Simulation summary

When the (411) face of Hf4Ga3 (#220) is calculated with r²SCAN, the surface energy is 1.92 J/m².
We ran r²SCAN+rVV10 on the (0001) face of SrIn2Se4 (#166) and found that its ionization energy is 5.49 eV.
When the (0001) face of MnTi3Te6 (#148) is calculated with r²SCAN, the surface energy is 0.31 J/m².
When Mg4BeGa4 (#12) is calculated with r²SCAN, the magnetic moment is 0.00 μB per atom.
We ran r²SCAN on BaBr2F8 (I-4) and found that its bulk modulus is 21 GPa.
We ran G0W0 with spin-orbit coupling on Pb4TeBr6 (#44) and found that its calculated band gap is 1.89 eV.
When Ca14Ti13H2O39 (Pm) is calculated with r²SCAN+U, the magnetic moment is 0.00 μB per atom.
We ran r²SCAN+U on SrMoO3 (#12) and found that its density is 5.99 g/cm³ and its energy above competing phases is 9 meV/atom. Measurements on SrMoO3 (cubic perovskite, Pm-3m) find a density of 6.127 g/cm³ (theoretical density).